DFT results

a free-standing (011) film of 8 cation layers cut from monoclinic (P21/c) HfO2, 2×1 cell, bare by r2SCAN+rVV10 (remark: not checked against measurements) -> interlayer spacing between cation layers 1 and 2 (numbered from the surface, averaged over both faces) 1.253 Å, interlayer spacing between cation layers 2 and 3 (numbered from the surface, averaged over both faces) 2.274 Å, interlayer spacing between cation layers 3 and 4 (numbered from the surface, averaged over both faces) 1.473 Å, interlayer spacing between cation layers 4 and 5 (numbered from the surface, averaged over both faces) 2.178 Å